* reaction iPr-dad* → CH3CH(CH3)NCHCHNC(CH3)CH3* + H* on Al/Co-terminated CoAl(110), iPr-dad: 1,4-diisopropyl-1,4-diazabutadiene: r2SCAN+rVV10//rev-vdW-DF2 (remark: the same calculation in rev-vdW-DF2 missed its lab check; the slab's lower magnetic state isn't used) transition-state energy relative to the adsorbed reactant 0.59 eV, saddle-point energy with respect to the gaseous reactant -2.99 eV
* CHNH2* → NH2* + CH* step on ruthenium/silicon-terminated CsCl-type RuSi(110): r2SCAN+rVV10//rev-vdW-DF2 (remark: the same calculation in rev-vdW-DF2 missed its lab check) transition-state energy relative to the adsorbed reactant 1.40 eV
* dissociation of adsorbed Ta(CH3)Cl into Ta(CH3)* and Cl* on Al-terminated Al3Ta(110): RPBE//rev-vdW-DF2 transition-state energy relative to the adsorbed reactant 0.78 eV
* the reaction C2H4* → 2 CH2* on Cu(111): r2SCAN+rVV10//rev-vdW-DF2 (remark: the same calculation in rev-vdW-DF2 missed its lab check; the saddle has no imaginary mode on a rigid slab) transition-state energy relative to the adsorbed reactant 1.65 eV, saddle-point energy with respect to the gaseous reactant 0.99 eV
* CCH2CHC(ads) → CCHCHC(ads) + H(ads) on the Rh(211) surface: optB88-vdW//rev-vdW-DF2 (remark: the same calculation in rev-vdW-DF2 missed its lab check) transition-state energy relative to the adsorbed reactant 0.74 eV
* OSiO(ads) → SiO(ads) + O(ads) on the Ir(111) surface: optB88-vdW//rev-vdW-DF2 (remark: the same calculation in rev-vdW-DF2 missed its lab check) transition-state energy relative to the adsorbed reactant 0.98 eV
* splitting of CH2C(C)CH* into CH2CC* and CH* on the (0001) face of ruthenium with preadsorbed oxygen at 3.9 × 10¹⁴ cm⁻², lateral cell area: 1.02 nm²: rev-vdW-DF2 (remark: this method missed its lab check on clean surfaces' barriers) transition-state energy relative to the adsorbed reactant 0.83 eV, Ea,rev (from separately adsorbed products) 1.10 eV, transition-state energy relative to that on the clean surface, both referenced to the gas phase 0.77 eV
* the reaction OH* → H* + O* on N-terminated ε-TaN(10-11): RPBE//rev-vdW-DF2 transition-state energy relative to the adsorbed reactant 0.64 eV